tetragonal ordered LaSb<sub>0.5</sub>P<sub>0.5</sub> [P4/mmm, tetragonal] was studied in r2SCAN+rVV10, where its real part of the dielectric function at 633 nm equals 7.9 and its imaginary part of the dielectric function at 633 nm equals 8.6.
tetragonal SrRh<sub>2</sub>Ga<sub>2</sub> [P4/nmm, tetragonal] was studied in r²SCAN, where its real part of the dielectric function at 633 nm equals -7.4 and its imaginary part of the dielectric function at 633 nm equals 18.
Sr2SnGe [P21/m] was studied in r²SCAN, where its real part of the dielectric function at 633 nm equals 17 and its imaginary part of the dielectric function at 633 nm equals 11.
Within r²SCAN, tetragonal SrRhAs [I4<sub>1</sub>md, tetragonal] is found to have a real part of the dielectric function at 633 nm of -4.7 and an imaginary part of the dielectric function at 633 nm of 12.